Simulation summary

* cubic purple gold (AuAl2) in Fm-3m, no. 225, He(i) diffusion, via a kick-out step in which He replaces a lattice Al atom: r2SCAN + harmonic transition-state theory (remark: not checked against measurements) log10 diffusivity (m²/s, T = 100 °C) -36.6, log10 diffusivity (m²/s, T = 400 °C) -22.6, log10 diffusivity (m²/s, T = 800 °C) -16.1, apparent activation energy of the diffusion coefficient at 400 °C 2.32 eV, log10 of the diffusion pre-exponential factor D_0 (m²/s) at 400 °C -5.2
* hexagonal tantalum disilicide (TaSi2) in P6_222, no. 180, N(i) diffusion, direction of maximum diffusivity, which lies in the (001) plane: PBEsol + harmonic transition-state theory on rescaled r2SCAN geometries and vibrations (remark: not checked against measurements; a lower path may have been missed) log10 diffusivity (m²/s, T = 100 °C) -16.8, log10 diffusivity (m²/s, T = 400 °C) -12.2, log10 diffusivity (m²/s, T = 800 °C) -10.0, apparent activation energy of the diffusion coefficient at 400 °C 0.77 eV, log10 of the diffusion pre-exponential factor D_0 (m²/s) at 400 °C -6.5
* orthorhombic molybdenum mononitride (MoN) in Pnma, no. 62, C(i) diffusion, in its stable configuration C displaces N and occupies its site, along [001], where diffusion is fastest: RPBE + harmonic transition-state theory on rescaled r2SCAN geometries and vibrations (remark: not checked against measurements; a lower path may have been missed; most of the impurity would be trapped at vacancies, so a measured diffusivity would be lower; reaching this path from the most stable site may cost more) log10 diffusivity (m²/s, T = 100 °C) -51.5, log10 diffusivity (m²/s, T = 400 °C) -31.4, log10 diffusivity (m²/s, T = 800 °C) -22.1, apparent activation energy of the diffusion coefficient at 400 °C 3.34 eV, log10 of the diffusion pre-exponential factor D_0 (m²/s) at 400 °C -6.4
* cubic scandium trialuminide (Al3Sc) in Pm-3m, no. 221, P(i) diffusion: r2SCAN+rVV10 + harmonic transition-state theory on rescaled r2SCAN geometries and vibrations (remark: not checked against measurements; most of the impurity would be trapped at vacancies, so a measured diffusivity would be lower) log10 diffusivity (m²/s, T = 100 °C) -31.9
* trigonal tantalum hemicarbide (Ta2C) in P-3m1, no. 164, Cl(i) diffusion, Cl on the C site with that atom kicked out in the ground state, along the fastest diffusion direction, in the (001) plane: PBEsol + harmonic transition-state theory on rescaled r2SCAN geometries and vibrations (remark: not checked against measurements; the lowest interstitial has a host atom off its site, which may take a high barrier to reach; in the undisturbed crystal it would dissolve less, bind to vacancies more strongly and perhaps move faster; one saddle of the network is mostly a move of host atoms, with an assumed prefactor; one hop wasn't confirmed by a DFT saddle, so a barrier may be higher; most of the impurity would be trapped at vacancies, so a measured diffusivity would be lower; reaching this path from the most stable site may cost more) log10 diffusivity (m²/s, T = 100 °C) -43.2, log10 diffusivity (m²/s, T = 400 °C) -27.2, log10 diffusivity (m²/s, T = 800 °C) -19.9, apparent activation energy of the diffusion coefficient at 400 °C 2.65 eV, log10 of the diffusion pre-exponential factor D_0 (m²/s) at 400 °C -7.4
* tetragonal molybdenum disilicide (MoSi2) in I4/mmm, no. 139, P(i) diffusion, migration through the Si site with P kicking out its occupant, direction of minimum diffusivity, (001) in-plane: PBEsol + harmonic transition-state theory on rescaled r2SCAN geometries and vibrations (remark: not checked against measurements; most of the impurity would be trapped at vacancies, so a measured diffusivity would be lower) log10 diffusivity (m²/s, T = 100 °C) -27.6, log10 diffusivity (m²/s, T = 400 °C) -18.2, log10 diffusivity (m²/s, T = 800 °C) -13.8, apparent activation energy of the diffusion coefficient at 400 °C 1.55 eV, log10 of the diffusion pre-exponential factor D_0 (m²/s) at 400 °C -6.5
* an extra Ar atom in amorphous Ti35Si22N43, mean over cells, no tunneling: r2SCAN + harmonic transition-state theory (remark: not checked against measurements; a most stable site has a host atom moved to another place, and a lower one may have been missed; mostly host atoms move at a saddle, so the prefactor is poor; leaves out a cell with no converged saddle; for H in metallic glasses such barriers are mostly above the measured ones; a learned potential made the glass; may be off by several orders of magnitude) base-10 logarithm of the diffusivity in m²/s at 25 °C -85.1, base-10 logarithm of the diffusivity in m²/s at 100 °C -69.4, base-10 logarithm of the diffusivity in m²/s at 400 °C -41.8
* additional O atom in a-Ru72B28, neglecting quantum-mechanical tunneling, mean for the set of cells: PBEsol + harmonic transition-state theory on rescaled r2SCAN geometries and vibrations (remark: not checked against measurements; a most stable site has a host atom moved to another place, and a lower one may have been missed; an unconverged hop may be higher; leaves out a cell with no converged saddle; for H in metallic glasses such barriers are mostly above the measured ones; a learned potential made the glass; may be off by several orders of magnitude) base-10 logarithm of the diffusivity in m²/s at 25 °C -35.7, base-10 logarithm of the diffusivity in m²/s at 100 °C -29.9, base-10 logarithm of the diffusivity in m²/s at 400 °C -19.7
* TaN in P-62m, C migration by the interstitial mechanism, at rest C takes a site of N and pushes that atom out, in the fastest direction, along [001]: PBEsol + harmonic transition-state theory on rescaled r2SCAN geometries and vibrations (remark: not checked against measurements; the lowest interstitial has a host atom off its site, which may take a high barrier to reach; in the undisturbed crystal it would dissolve less, bind to vacancies much more strongly and perhaps move faster; one saddle of the network is mostly a move of host atoms, with an assumed prefactor; a lower path may have been missed; most of the impurity would be trapped at vacancies, so a measured diffusivity would be lower; reaching this path from the most stable site may cost more) log10 diffusivity (m²/s, T = 100 °C) -68.6, log10 diffusivity (m²/s, T = 400 °C) -41.3, log10 diffusivity (m²/s, T = 800 °C) -28.6, apparent activation energy of the diffusion coefficient at 400 °C 4.53 eV, log10 of the diffusion pre-exponential factor D_0 (m²/s) at 400 °C -7.4
* hexagonal AlTi2C in P6_3/mmc, no. 194, Cl(i) diffusion, slowest direction, parallel to [001]: r2SCAN + harmonic transition-state theory (remark: not checked against measurements; one saddle of the network is mostly a move of host atoms, with an assumed prefactor; a lower path may have been missed; most of the impurity would be trapped at vacancies, so a measured diffusivity would be lower) log10 diffusivity (m²/s, T = 100 °C) -74.2, log10 diffusivity (m²/s, T = 400 °C) -43.9, log10 diffusivity (m²/s, T = 800 °C) -29.8, apparent activation energy of the diffusion coefficient at 400 °C 5.04 eV, log10 of the diffusion pre-exponential factor D_0 (m²/s) at 400 °C -6.1
* tetragonal dititanium nitride (Ti2N) in P4_2/mnm, no. 136, Cl(i) diffusion, resting configuration: Cl substituting for N, displaced N atom pushed off its site, minimum-diffusivity direction within the (001) plane: PBEsol + harmonic transition-state theory on rescaled r2SCAN geometries and vibrations (remark: not checked against measurements; the lowest interstitial has a host atom off its site, which may take a high barrier to reach; in the undisturbed crystal it would dissolve less, bind to vacancies more strongly and perhaps move faster; one saddle of the network is mostly a move of host atoms, with an assumed prefactor; reaching this path from the most stable site may cost more) log10 diffusivity (m²/s, T = 100 °C) -45.1, log10 diffusivity (m²/s, T = 400 °C) -28.2, log10 diffusivity (m²/s, T = 800 °C) -20.3, apparent activation energy of the diffusion coefficient at 400 °C 2.82 eV, log10 of the diffusion pre-exponential factor D_0 (m²/s) at 400 °C -7.1